Crystal, System, Method, Remark, Result
"SiH2(NEt2)2 adsorbed on bare Si0.5Ge0.5(100), with buckled dimers (p(2×2))", "molecular adsorption, coverage 0.41 nm⁻²", r2SCAN+rVV10, one random arrangement of the alloy, shortest N(adsorbate)-Si(surface) bond length 1.97 angstrom; largest change in silicon-nitrogen bond length on adsorption 0.156 angstrom; largest change in carbon-nitrogen bond length on adsorption 0.055 angstrom; largest change in silicon-hydrogen bond length on adsorption -0.020 angstrom
single-atom N adsorbate on the Si termination of tetragonal MoSi2(112), -, rev-vdW-DF2, the surface itself rearranges, shortest adsorbate-to-substrate N–Si bond distance 1.71 angstrom; shortest adsorbate-to-substrate N–Mo bond distance 2.23 angstrom
adsorbed SiHN(CH3)2 on Ni/Si-terminated NiSi(111), -, rev-vdW-DF2, -, shortest adsorbate-to-substrate N–Si bond distance 1.95 angstrom; shortest Si(adsorbate)–Si(surface) bond length 2.36 angstrom; shortest adsorbate-to-substrate Si–Ni bond distance 2.43 angstrom; internal C-N bond length of the adsorbate 1.49 angstrom; internal N-Si bond length of the adsorbate 1.97 angstrom; internal Si-H bond length of the adsorbate 1.51 angstrom
"HNEtMe adsorbed on bare Si(100), with buckled dimers (p(2×2))", "molecular adsorption, coverage 0.85 nm⁻²", r2SCAN+rVV10, -, shortest N(adsorbate)-Si(surface) bond length 1.94 angstrom; largest change in carbon-nitrogen bond length on adsorption 0.042 angstrom; largest change in carbon-hydrogen bond length on adsorption -0.014 angstrom; largest change in nitrogen-hydrogen bond length on adsorption 0.012 angstrom